Task: estimate the BEEF-vdW result for orthorhombic Cu2HgSnSe4 in Pmn21, No. 31 (remark: doubtful: the k-points may have missed a band edge, or a crossing of bands).
Answer: computed highest occupied to lowest unoccupied eigenvalue gap 0.034 eV

Q: What does WC give for a substitutional Ti impurity at the In site in triclinic Cu2InAlS2Se2 in P1, No. 1 (substitution level 1/4)?
A: The computed highest occupied to lowest unoccupied eigenvalue gap is 0.031 eV.

Q: What does N12 give for monoclinic MgSn4Te5 in C2/m, No. 12?
A: The computed highest occupied to lowest unoccupied eigenvalue gap is 0.000 eV.

Q: What does hybrid DFT (HSE06) give for a neutral vacancy on the N sublattice (next to 6 In) in tetragonal YSc2In3N6 in P4/mmm, No. 123 (supercell size: 48 atoms)?
A: The computed highest occupied to lowest unoccupied eigenvalue gap is 0.000 eV.

Task: estimate the DFT (r2SCAN) result for Si substituting for As (site 1 of 2) in Cd2Ge2PAs3 in C2 (1 in 12) (remark: doubtful: the moment doesn't fit the electron count, so bands are partly filled on this k-mesh).
Answer: computed highest occupied to lowest unoccupied eigenvalue gap 0.000 eV

Task: estimate the optB88-vdW result for rhombohedral LuIn17As18 in R3m, No. 160.
Answer: computed highest occupied to lowest unoccupied eigenvalue gap 0.000 eV

Q: What does DFT (PBEsol) give for a substitutional Sn impurity at the Te site in wurtzite cadmium(II) telluride (substitution level 1/18)?
A: The computed highest occupied to lowest unoccupied eigenvalue gap is 0.000 eV.

Task: estimate the DFT-LDA result for a substitutional Bi impurity at the Sn site in orthorhombic ZrSnS4 in Pmn21, No. 31 (substitution level 1/4).
Answer: computed highest occupied to lowest unoccupied eigenvalue gap 0.000 eV

Q: What does DFT (PBEsol) give for MgVO3 in Cmcm?
A: The computed highest occupied to lowest unoccupied eigenvalue gap is 0.900 eV.

Task: estimate the hybrid DFT (HSE06) result for a neutral vacancy on the F sublattice (site 3 of 5) in triclinic Li3VOF5 in P1, No. 1 (supercell size: 30 atoms).
Answer: computed highest occupied to lowest unoccupied eigenvalue gap 0.196 eV, net spin magnetic moment per cell 4 Bohr magnetons and highest spin moment of any atom 1.822 Bohr magnetons

Q: What does LDA+U give for a neutral Cu interstitial in rhombohedral dithallium oxide (Tl2O) in R-3m, No. 166 (supercell size: 24 atoms)?
A: The computed highest occupied to lowest unoccupied eigenvalue gap is 0.000 eV.

Q: What does DFT (r2SCAN) give for monoclinic GaPb7S4Te4 in Cm, No. 8 (pair in the close arrangement)?
A: The computed highest occupied to lowest unoccupied eigenvalue gap is 0.025 eV.

Q: What does hybrid DFT (HSE06) give for a neutral Ge vacancy (site 2 of 5) in Si6Ge5Sn in Pm (24-atom cell)?
A: The computed highest occupied to lowest unoccupied eigenvalue gap is 0.000 eV.

Q: What does rev-vdW-DF2 give for a neutral Sn antisite on the Pb site (site 4 of 4) in triclinic Pb8Sn2S5Se5 in P-1, No. 2 (supercell size: 40 atoms)?
A: The computed highest occupied to lowest unoccupied eigenvalue gap is 0.066 eV.

Task: estimate the r2SCANh result for Cd substituting for Al (site 2 of 2) in Sc2GaAl2N5 in R3m (1 in 8).
Answer: computed highest occupied to lowest unoccupied eigenvalue gap 0.000 eV, net spin magnetic moment per cell 1 Bohr magnetons and highest spin moment of any atom 0.104 Bohr magnetons

Task: estimate the DFT-LDA result for a substitutional Si impurity at the Ga site in rhombohedral In3GaTeSe3 in R3m, No. 160 (substitution level 1/4).
Answer: computed highest occupied to lowest unoccupied eigenvalue gap 0.000 eV

Task: estimate the optB88-vdW result for Se substituting for Bi in rhombohedral Bi2Te3 in R-3m (25% Se).
Answer: computed highest occupied to lowest unoccupied eigenvalue gap 0.000 eV

Task: estimate the DFT (PBEsol) result for a substitutional C impurity at the O site (next to 2 Mg and 2 Ti) in pseudobrookite-type magnesium dititanate (substitution level 1/30).
Answer: computed highest occupied to lowest unoccupied eigenvalue gap 0.565 eV

Task: estimate the hybrid DFT (HSE06) result for a substitutional Fe impurity at the Mn site in tetragonal Sr2MnS2F2 in P-4m2, No. 115 (substitution level 1/4).
Answer: computed highest occupied to lowest unoccupied eigenvalue gap 2.855 eV, net spin magnetic moment per cell 1 Bohr magnetons and highest spin moment of any atom 4.373 Bohr magnetons

Task: estimate the hybrid DFT (HSE06) result for Dy substituting for Sc in Sc2Ni2O7 in Fd-3m (1 in 8).
Answer: computed highest occupied to lowest unoccupied eigenvalue gap 1.277 eV, net spin magnetic moment per cell 5 Bohr magnetons and highest spin moment of any atom 4.911 Bohr magnetons

Q: What does DFT (PBEsol) give for a neutral Se antisite on the C site in a sheet of Ta3CSe3 (supercell size: 28 atoms)?
A: The computed highest occupied to lowest unoccupied eigenvalue gap is 0.000 eV.

Task: estimate the mBEEF result for trigonal InGa3As3Sb in P3m1, No. 156.
Answer: computed highest occupied to lowest unoccupied eigenvalue gap 0.000 eV

Task: estimate the EV93 result for In5Ga3Sb8 in P1.
Answer: computed highest occupied to lowest unoccupied eigenvalue gap 0.000 eV

Q: What does DD-PBE0 give for a substitutional Zr impurity at the Nb site in monoclinic K2TaNbO6 in Cm, No. 8 (substitution level 1/4)?
A: The computed highest occupied to lowest unoccupied eigenvalue gap is 0.000 eV and the highest spin moment of any atom is 0.058 Bohr magnetons.

Q: What does B3LYP give for a substitutional Na impurity at the Sr site in monoclinic Sr2PdTeO6 in C2/m, No. 12 (substitution level 1/6)?
A: The computed highest occupied to lowest unoccupied eigenvalue gap is 0.000 eV.

Task: estimate the HSE06+D3(BJ) result for Ag substituting for Pd in PdSnS4 in P2/m (12.5% Ag).
Answer: computed highest occupied to lowest unoccupied eigenvalue gap 0.000 eV

Task: estimate the DFT-LDA result for a substitutional B impurity at the C site in trigonal SnSi4C in P3m1, No. 156 (substitution level 1/4).
Answer: computed highest occupied to lowest unoccupied eigenvalue gap 0.000 eV

Task: estimate the hybrid DFT (HSE06) result for a neutral vacancy on the Sb sublattice in cubic NaLi2Sb in Fm-3m, No. 225 (supercell size: 32 atoms).
Answer: computed highest occupied to lowest unoccupied eigenvalue gap 0.000 eV and highest spin moment of any atom 0.015 Bohr magnetons

Q: What does PBEsol+D3(BJ) give for MgHg6Te7 in Cm?
A: The computed highest occupied to lowest unoccupied eigenvalue gap is 0.000 eV.

Task: estimate the optB86b-vdW result for rhombohedral RbInBiH in R3m, No. 160.
Answer: computed highest occupied to lowest unoccupied eigenvalue gap 0.000 eV

Q: What does BEEF-vdW give for a neutral native Pd interstitial in trigonal LuPdAs in P31m, No. 157 (supercell size: 27 atoms)?
A: The computed highest occupied to lowest unoccupied eigenvalue gap is 0.000 eV.

Q: What does HISS give for a neutral vacancy on the C sublattice in tetragonal Y4CSn2 in I4/mmm, No. 139 (supercell size: 35 atoms) (remark: doubtful: the moment doesn't fit the electron count, so bands are partly filled on this k-mesh)?
A: The computed highest occupied to lowest unoccupied eigenvalue gap is 0.000 eV, the net spin magnetic moment per cell is 1 Bohr magnetons and the highest spin moment of any atom is 0.073 Bohr magnetons.